Q: What does HSE06 give for C_i near the interface of nitrided SiO<sub>2</sub> with polar-face 4H-SiC (0.6 Å into the amorphous SiO2 from interface 2, the C face, (000-1), of 4H-SiC against nitrided SiO2, bonded to 1 C + 3 Si at charge +2, bonded to 1 C + 2 Si at charge -4) (remark: one site in one model; a metastable level; includes a wider rearrangement of the stack; its depth differs with its charge; this method missed its lab check; includes rebonding)?
A: The ε<sub>vert</sub>(+1 → 0) − E<sub>VBM</sub> of 4H-SiC is 2.55 eV, the E<sub>relax</sub> after vertical transition (+1 → 0) is 2.42 eV and the mass-weighted structural difference between the equilibrium geometries in charge states +1 and 0 is 7.8 amu^½ Å.